compound	symmetry	case	method	remark	result
CsSm₂CuSe₄	Cmcm	(130) surface plane	r2SCAN	4f levels left out	ionization potential (IP) 4.3 eV
Fe₆GaAl₅	Cmmm	-	r2SCAN	-	incompressibility 140 GPa